Computed values

1. NbPS (Immm), (001) surface, 12.0 Å film: PBE work function φ 5.11 eV
2. CaMnFeP2 (I-4m2): PBEsol lattice parameter a 3.836 Å, cell length c 9.671 Å, calculated density 4.966 g/cm^3, average nearest-neighbor distance 2.366 Å, shortest interatomic distance 2.201 Å
3. Cd$_2$PI(11$\bar{2}$0) (P3m1, no. 156), 8.7 Å film: HSE06@PBE electron affinity 3.62 eV
4. ordered Mg$_{0.75}$Zn$_{0.25}$O (Cmmm, no. 65), Au at the Zn position (Au$_{\mathrm{Zn}}$), 1 in 4: PBEsol substitutional energy 4.94 eV
5. CsKAs$_2$F$_{12}$ (P$\bar{1}$, no. 2): PBEsol lattice parameter a 5.081 Å, b-axis lattice constant 5.085 Å, cell length c 10.31 Å
6. CuZnS2 (P3m1): r2SCAN (remark: doubtful: it includes the strain energy of another functional's geometry) formation enthalpy -0.61 eV atom⁻¹
7. hexagonal molybdenum phosphide(11$\bar{2}$0), 11.2 Å film: PET-OMat-S (machine-learned potential) surface formation energy 2.28 J/m2
8. TiMoC(100) (I$\bar{4}$m2, no. 119), 6.3 Å film: r2SCAN density of states within about 0.2 eV of the Fermi energy 0.683 states/eV per atom
9. W$_2$MoS$_5$Se (Cm, no. 8): PET-OMat-S+D3(BJ) (machine-learned potential) lowest optical-branch frequency at the BZ center (negative for an imaginary mode) 104.5 1/cm
10. InGa$_2$N$_3$ (P3m1, no. 156), neutral N vacancy (V$_{\mathrm{N}}$) (site 3 of 6), 36-atom cell, from the pure elements: PBE+D3 (remark: doubtful: it includes the strain energy of another functional's geometry) defect formation energy 1.24 eV
11. MoCoNiCu (I$\bar{4}$m2, no. 119): EAM (force field) (remark: without LO-TO splitting) highest-frequency Γ mode without LO–TO splitting 278 1/cm
12. TaWS$_3$Se (P3m1, no. 156), neutral S-on-Se antisite (S$_{\mathrm{Se}}$), 24-atom cell, from the pure elements: PBE+D3(BJ) defect formation energy -0.55 eV
13. HfTiN (Pmn21), (100) surface, 7.8 Å film: PBEsol density of states within about 0.2 eV of the Fermi energy 0.816 states/eV per atom
14. CSi$_3$(11$\bar{2}$0) (P3m1, no. 156), 10.1 Å film: LDA (remark: doubtful: it includes the strain energy of another functional's geometry) surface formation energy 0.73 J/m2
15. Al2GeSiO7 (Cm): rigid-ion Morse (force field) V/N 10.3 Å^3/atom
16. calcium cyanamide (R$\bar{3}$m, no. 166), neutral Ca vacancy (V$_{\mathrm{Ca}}$), 32-atom cell, from the pure elements: RPBE (remark: doubtful: it includes the strain energy of another functional's geometry) defect formation energy 7.43 eV
17. GST124 (R3m, no. 160), Pb at the Sb position (Pb$_{\mathrm{Sb}}$) (site 2 of 2), 1 in 8: PET-OMat-S (machine-learned potential) (remark: doubtful: it includes the strain energy of another functional's geometry) substitutional energy -0.59 eV
18. In2PAs (P-4m2), neutral In vacancy, 32-atom cell: PBEsol (remark: doubtful: the moment doesn't fit the electron count, so bands are partly filled on this k-mesh) computed occupied-unoccupied gap 0.000 eV
19. CoFe, (100) film, about 8 Å thick, with Pt for the outermost Fe: LDA density of states within about 0.2 eV of the Fermi energy 1.182 states/eV per atom, maximum local spin moment 2.773 μB
20. ordered Ge$_{0.8}$Si$_{0.2}$(100) (C2/m, no. 12), 11.5 Å film, hydrogen-capped: PBEsol valence band maximum below the vacuum level 4.55 eV
21. Ag (Fm-3m), Pd substituting for Ag, 1 in 27: WC (remark: doubtful: it includes the strain energy of another functional's geometry) substitutional energy -0.11 eV
22. CoNiBr$_4$ (C2/m, no. 12): AM05 magnetization M 0.83 μB/atom
23. Si$_2$CGe (P3m1, no. 156), N at the C position (N$_{\mathrm{C}}$), 11.1% N: PBE lattice parameter a 3.480 Å, cell length c 5.924 Å, avg. dopant–NN distance (4 neighbors) 2.077 Å, ΔV/V (per-atom volumes) 0.507 %
24. BiSbTe$_3$ (R3m, no. 160), nanosheet, 1 layer: PBE+D3 cleavage energy 0.40 J/m2
25. ε-tantalum nitride(10$\bar{1}$0) (P$\bar{6}$2m, no. 189), 16.5 Å film: PBEsol density of states within about 0.2 eV of the Fermi energy 0.248 states/eV per atom
26. AlInN2 (R-3m), neutral Al-on-In antisite, 28-atom cell: HSE06@PBE computed largest spacing between adjacent energy levels near the Fermi level 3.210 eV, computed occupied-unoccupied gap 3.210 eV [lab value: Al0.5In0.5N (alloy, wurtzite, P63mc): optical gap = 2.56 eV (film, sputtered on sapphire, degenerate n-type 10^20-10^21 cm-3, Burstein-Moss shifted)]
27. Mg₂AgCuAs₂(001) slab (P-4m2, No. 115), 13.3 Å thick film: PBE computed energy band gap 0.00 eV
28. NiAl$_2$(010) (P2$_1$/m, no. 11), 5.6 Å film: PBE density of states within about 0.2 eV of the Fermi energy 0.594 states/eV per atom
29. Ta2Si (I4/mcm), neutral Si vacancy, 24-atom cell, Ta-rich: PBE defect formation energy 1.68 eV
30. HfZrO4 (I41/a), (110) surface, 5.4 Å film: PBE0@PBE electron affinity 1.33 eV
31. InAlPAs(11$\bar{2}$0) (R3m, no. 160), 10.3 Å film: HSE06 electron affinity 4.05 eV
32. PbSnSeTe (R3m), (11-20) surface, 6.6 Å film: LDA electron affinity 4.35 eV